{"compound": "monoclinic La₂S₃", "space_group": "P2₁/m, No. 11", "method": "DFT-HSE06", "median optical transition energy [eV]": 6.072}
{"compound": "BaPbTi2O6", "space_group": "P4mm", "system": "1 + 1 superlattice", "method": "MS2", "remark": "doubtful", "median optical transition energy [eV]": 5.775}
{"compound": "monoclinic TiSnO₄", "space_group": "P2/c, No. 13", "system": "(1,1) superlattice", "method": "DFT-HSE06", "median optical transition energy [eV]": 8.468}
{"compound": "orthorhombic BiNbO₄", "space_group": "Cmc2₁, No. 36", "method": "M06", "median optical transition energy [eV]": 8.021}
{"compound": "orthorhombic ordered AlSb₀.₅As₀.₅", "space_group": "Cmmm, No. 65", "system": "(3,3) superlattice", "method": "DFT-HSE06", "median optical transition energy [eV]": 4.734}
{"compound": "CuBS2", "space_group": "I-42d", "method": "B3LYP", "median optical transition energy [eV]": 7.673}
{"compound": "tetragonal CuBSeS", "space_group": "P4̄, No. 81", "system": "(2,2) superlattice", "method": "evGW0@PBEsol", "median optical transition energy [eV]": 5.938}
{"compound": "orthorhombic MgSnO₃", "space_group": "Cmcm, No. 63", "method": "revM11", "median optical transition energy [eV]": 17.68}
{"compound": "rhombohedral RbCN", "space_group": "R3m, No. 160", "method": "DFT-r2SCAN", "median optical transition energy [eV]": 10.97}
{"compound": "Si", "space_group": "P43212", "method": "DFT-HSE06", "median optical transition energy [eV]": 3.746}
{"compound": "tetragonal ordered TlAgSe₀.₅S₀.₅", "space_group": "P4mm, No. 99", "system": "(1,1) superlattice", "method": "DFT-PBEsol", "median optical transition energy [eV]": 2.330, "highest Gamma-point phonon wavenumber of the calculated cell [1/cm]": 196.5}
{"compound": "monoclinic YScC₃N₆", "space_group": "P2₁/m, No. 11", "system": "(2,2) superlattice", "method": "DFT-HSE06", "median optical transition energy [eV]": 7.832}